DFT results

With r2SCAN on HSE06 geometries, we obtain for Mo on Ga's site in beta-Ga2O3 [C2/m] (charge +2, spin 1/2, on the Ga site with 6 O at a mean 2.00 Å, about Cs symmetry, nucleus: Mo with 6 O at 1.90 to 2.09 Å, part of the defect and with the most spin) (remark: not checked against measurements) a quadrupole coupling constant e²qQ/h of ⁹⁵Mo of -3.85 MHz.